First-principles data

| Compound | System | Functional | Remark | Nuclear quadrupole coupling constant C_Q of ¹⁷O [MHz] | Asymmetry ηQ of the quadrupole coupling tensor |
|---|---|---|---|---|---|
| InGaZnO4 (amorphous, quench rate = 270 K/ps) | O atom (neighbours Zn at 1.89 Å (which has 4 O), Zn at 1.95 Å (5 O), In at 2.02 Å (5 O); 3.09 Å from the defect) at an O vacancy (charge +2; the missing O was bonded to 1 In, 1 Ga and 2 Zn; nearest metals In at 2.4 Å, Zn at 2.4 Å, Ga at 2.6 Å, Zn at 3.0 Å and Zn at 3.2 Å) | LAK on r²SCAN geometries | such values missed their lab check; a learned potential made the glass | 3.55 | 0.70 |